First-principles data

formula  space group  method  result  lab value
GeBi2Te4  R-3m  PBEsol  calculated max. energy gap near EF 0.566 eV; calculated E_gap (HOMO-LUMO) 0.566 eV  band gap 0.2 eV (0 K)
MnFe4Ni5  P4/m  PBEsol  lowest zone-center optical phonon frequency (negative if imaginary) 179.9 cm^-1  -